Computed values

formula & symmetry & system & method & lattice constant a [Å] & unit-cell edge length c [Å] & ρ_calc [g cm⁻³] & average nearest-neighbor distance ⟨dNN⟩ [Å] & smallest first-neighbour distance of copper [Å] & distance from copper to the furthest atom in its first coordination sphere [Å] \\
\hline
WCuPb2O6 & I4/m & +3% uniaxial strain along [001] & PBEsol & 5.293 & 9.142 & 9.825 & 2.077 & 1.930 & 1.930 \\